Compound	Symmetry	Theory	Result	measured
NiFe	Pm-3m, no. 221	DFT (PBE)	N(E) within ~0.2 eV of EF 1.576 states/eV per atom; Fermi velocity averaged over the Fermi surface 2.450 10⁵ m/s; DOS spin polarization near EF -81.58 %; maximum local spin moment 2.790 Bohr magnetons; relative energy E_rel (reference: P4/nmm structure) 98.77 meV atom⁻¹	Fe0.5Ni0.5 (alloy, Fm-3m): ordered moment 2.54 μB (single crystal, for Fe, 300 K, disordered, neutron scattering)
RbHgBr3	Pm-3m	DFT-LDA	N(E) within ~0.2 eV of EF 0.145 states/eV per atom; arithmetic mean of the Voigt and Reuss shear moduli 11.12 GPa; VRH-averaged elastic modulus E 30.05 GPa; C11 59.79 GPa; C12 20.49 GPa; C44 7.45 GPa	-